Ru-site W at the commensurate RuAl(110)/TaN(0001) heterointerface, with TaN in the WC structure type and Ta-terminated (most energetically favourable site, 1 impurity atom per 1.51 nm², cell matching 6:10, misorientation 24.7°, strain on TaN 1.6%/-0.5%) was studied in r2SCAN (remark: an idealized interface, with no sites tried inside the TaN), where its shortest W-Ru distance from the solute equals 2.66 Å, its shortest W-Al distance from the solute equals 2.66 Å, its shortest W-Ta distance from the solute equals 2.68 Å, its Bader charge of the W solute equals -0.81 e and its Voronoi volume of the W solute equals 15.3 Å³.